Computed values

Task: estimate the PBEsol+D3(BJ) result for tetragonal MgRbAs (P4/nmm).
Answer: hole mass (harmonic mean over directions) 0.574 m_e, shear modulus (Hill average) 17.88 GPa, Young's modulus (Hill average) 45.50 GPa, elastic constant C11 75.12 GPa and elastic constant C12 11.27 GPa

Task: estimate the r2SCAN meta-GGA result for rhombohedral WY6O12 (R-3) (uniaxial strain ε = +1% along [0001]) (remark: doubtful).
Answer: hole mass (harmonic mean over directions) 2.196 m_e

Task: estimate the DFT (PBEsol) result for triclinic C14H18Br2At2N2 (P-1) (external pressure of 3 GPa) (remark: doubtful).
Answer: hole mass (harmonic mean over directions) 1.337 m_e

Task: estimate the r2SCAN meta-GGA result for orthorhombic GaTlO2 (Ima2).
Answer: hole mass (harmonic mean over directions) 1.376 m_e

Task: estimate the DFT (PBEsol) result for tetragonal Sr2Ca2SbBiO (I4mm).
Answer: hole mass (harmonic mean over directions) 0.220 m_e

Task: estimate the MGGAC result for hexagonal NbNaSe2 (P-6m2).
Answer: hole mass (harmonic mean over directions) 0.746 m_e

Task: estimate the DFT (PBEsol) result for SnGa4S7 (Pc) (-1% biaxial strain in the (001) plane).
Answer: hole mass (harmonic mean over directions) 1.135 m_e, energy relative to the unstrained cell 1.395 meV/atom and mean in-plane stress, positive in tension -0.862 GPa

Task: estimate the DFT (PBEsol) result for triclinic Sn2AgScSe4 (P-1) (P-1 configuration) (remark: doubtful: the gap is so narrow that the bands may be inverted).
Answer: hole mass (harmonic mean over directions) 0.232 m_e

Q: What does WC give for cubic Sn2La2O7 (Fd-3m)?
A: The hole mass (harmonic mean over directions) is 1.064 m_e.

Task: estimate the MS2 result for tetragonal ordered Si0.5Sn0.5 (I-4).
Answer: hole mass (harmonic mean over directions) 0.166 m_e

Q: What does HSE06+D3(BJ) give for C6H2B2Cl2Se4 (P-1) (-1% biaxial strain in the (001) plane) (remark: doubtful)?
A: The hole mass (harmonic mean over directions) is 2.522 m_e.

Q: What does r2SCAN+D3(BJ) give for monoclinic C18H10Br2O2S2 (P2_1/c)?
A: The hole mass (harmonic mean over directions) is 4.347 m_e.